AsO₇SbSi in P6₃ | PBEsol (remark: doubtful: the cell and its end members may not have kept one structure) | energy of mixing from SiSb2O7 and SiAs2O7 in the P63/m structure: 17.45 meV/atom